Calculated properties

Q: What does r2SCAN on HSE06 geometries give for a pair made of Ge substituting for Al and an Al vacancy in alpha-Al2O3 (charge +1, spin 3/2, about C3 symmetry, nucleus: Al with 6 O at 1.82 to 2.00 Å, 1.93 Å from the atom with the most spin, mean of 3 alike) (remark: a state with opposed spins is lower; the ground state is unsure)?
A: The ²⁷Al nuclear quadrupole coupling constant (NQCC) is 3.38 MHz and the Voronoi atomic spin population ρ is -0.006 electrons.